Computed values

We ran GW (G0W0@HSE06) on In₃O₄F in No. 12 (start: HSE06) and found that its computed band gap is 3.1 eV.